Simulation summary

Within PBEsol, orthorhombic SrMg2Au [Cmcm] is found to have a bulk modulus B0 of 39 GPa.

KSrBr3 [R-3] was studied in MACE-MPA-0 (machine-learned potential), where its bulk modulus B0 equals 14 GPa.